First-principles data

DFT (r2SCAN) predicts that ordered YSi1.5Ge1.5 (space group No. 12) has an energy of formation of -0.41 eV/atom.